DFT results

| Compound | Symmetry | Functional | Quadrupole coupling size (Eu) [MHz] | Highest NQR line (Eu) [MHz] | Field gradient Vzz (Mg) [×10²¹ V/m²] | Field gradient's asymmetry (Mg) | Quadrupole coupling size (Mg) [MHz] | Highest NQR line (Mg) [MHz] |
|---|---|---|---|---|---|---|---|---|
| BaEuMgAs<sub>2</sub> | Cmc2<sub>1</sub> | r2SCAN+rVV10 | 202 | 60.2 | -0.88 | 0.93 | 4.22 | 1.13 |